Calculated properties

When P substituting for N (site 1 of 6) in Y2Sc3AlN6 (Pm) (1 in 12) is calculated with HSE06, the computed largest energy gap near the Fermi level is 1.112 eV and the computed energy gap between occupied and unoccupied states is 1.112 eV.
When the V_N^{0} defect (site 5 of 7) in Sc4Al3N7 (Cm) (42-atom host supercell) is calculated with optB88-vdW (remark: doubtful), the computed largest energy gap near the Fermi level is 0.295 eV.
We ran HSE06 on Co2WSi3 (P-4m2) and found that its computed largest energy gap near the Fermi level is 0.618 eV and its computed energy gap between occupied and unoccupied states is 0.618 eV.
We ran HSE06 on the Zn_Cd defect in a sheet of CdBr2 (substituted fraction x = 1/12) and found that its computed largest energy gap near the Fermi level is 4.544 eV and its computed energy gap between occupied and unoccupied states is 4.544 eV.
We ran HSE06 on the Cu_Cd defect (site 1 of 2) in ordered Mg0.25Cd0.75Te (Amm2) (substituted fraction x = 1/12) and found that its computed largest energy gap near the Fermi level is 1.635 eV and its computed energy gap between occupied and unoccupied states is 0.000 eV.
When the Cd_Zn defect in stannite-type CuZn2InS4 (10% Cd-doped) is calculated with DD-RSH-CAM (remark: doubtful: the k-mesh, or the interpolation on it, may be too coarse), the computed largest energy gap near the Fermi level is 2.679 eV and the computed energy gap between occupied and unoccupied states is 2.679 eV.
We ran PBEsol on the Sn_Cr defect in Na2ScCrO4 (P2/m) (substituted fraction x = 1/4) and found that its computed largest energy gap near the Fermi level is 0.691 eV and its computed energy gap between occupied and unoccupied states is 0.125 eV.
We ran DD-RSH-CAM on Zn substituting for Al in LiAlO2 (I41/amd) (1 in 10) and found that its computed largest energy gap near the Fermi level is 6.834 eV, its total spin moment ms of the cell is 1 Bohr magnetons and its largest local spin magnetic moment μ_spin is 0.299 Bohr magnetons.
We ran r2SCAN on Fr3FeF6 (Fm-3m) and found that its computed largest energy gap near the Fermi level is 2.696 eV and its computed energy gap between occupied and unoccupied states is 2.696 eV.
We ran r2SCAN on the V_Rb^{0} defect (site 3 of 3) in FrRb3Te2 (P-4m2) (24-atom host supercell) and found that its computed largest energy gap near the Fermi level is 1.963 eV and its computed energy gap between occupied and unoccupied states is 0.000 eV.
When ordered Rb0.5K0.5Cl (Fm-3m) is calculated with HSE06, the computed largest energy gap near the Fermi level is 6.339 eV and the computed energy gap between occupied and unoccupied states is 6.339 eV.
When NaBaScSi2O7 (P21/m) is calculated with revPBE0, the computed largest energy gap near the Fermi level is 7.208 eV and the computed energy gap between occupied and unoccupied states is 7.208 eV.
When the Zr_i^{0} defect in ZrTi2O6 (C2) (36-atom host supercell) is calculated with HSE06, the computed largest energy gap near the Fermi level is 3.852 eV and the computed energy gap between occupied and unoccupied states is 0.794 eV.
We ran HSE06 on the Cs_Ba defect (site 1 of 2) in Ba2ZnO3 (C2/c) (substituted fraction x = 1/8) and found that its computed largest energy gap near the Fermi level is 4.277 eV and its computed energy gap between occupied and unoccupied states is 0.000 eV.
When In5Al2As7 (I-4m2) is calculated with HISS, the computed largest energy gap near the Fermi level is 1.390 eV and the computed energy gap between occupied and unoccupied states is 1.390 eV.
We ran PBEsol on LiBC4N4 (P-43m) and found that its computed largest energy gap near the Fermi level is 6.351 eV and its computed energy gap between occupied and unoccupied states is 6.351 eV.